Computed values

[HSE06] rhombohedral BiFeO₆SrTi (R3, No. 146), temperature: 300: four-phonon scattering fraction for heat-carrying phonons at 300 K (BTE, HSE06) = 13.9 %, phonon mean free path at 50% cumulative lattice thermal conductivity at 300 K (BTE, HSE06) = 28.2 nm
[r²SCAN] trigonal Al₄Ga₂O₉ (P-3c1, No. 165): mass per unit volume = 4.88 g/cm³, decomposition energy ΔE_d (compound minus competing phases) = 14 meV atom⁻¹, atomization energy per atom = 5.93 eV atom⁻¹
[HSE06 with independent particles] K3NaCr2O8 (C2/c): Abbe number from the HSE06 band structure = 20.3, ε_∞ (HSE06-IPA) = 3.33, optical absorption coefficient at 193 nm (HSE06 bands) = 51.52 per μm
[r2SCAN+rVV10] K2Te3 (Cmc21), (112) surface: surface formation energy = 0.31 J/m²
[r2SCAN, for the best-conducting or the mean polarisation] Hf3Zn3C (Fd-3m) (remark: above a zero of ε1 at 0.32 eV that is too damped to count): energy of the first plasmon for the polarisation of highest conductivity or averaged over polarisations = 16.06 eV
[GW (G₀W₀@r2SCAN)] w-aluminum nitride: calculated bandgap energy = 6.40 eV; vs experimental value: band gap 6.2 eV (wurtzite, 300 K, direct)
[r2SCAN+DMFT at 600 K with J = 1.05 eV and a fixed double counting] cubic Mn₃Ta (Fm-3m, No. 225), j: 1.05, double counting: fixed, bands: r2scan, kelvin: 600, wavelength: 5000: paramagnetic gap from the DMFT optics calculation = 0.0 eV, DMFT-calculated reflectivity R at λ = 5000 nm = 84 %, optical absorption coefficient α at λ = 5000 nm (DMFT) = 29.1 per μm, optical spectral weight ratio SW_DMFT/SW_band (0.5 eV cutoff) = 70 %, DMFT-calculated solar-weighted absorptance of the optically smooth metal = 37 %, visible light transmittance of a 10 nm metal film (DMFT) = 21 %
[r²SCAN] hexagonal BaCdOTe (P6₃mc, No. 186): average volume per atom = 28.4 Å³ per atom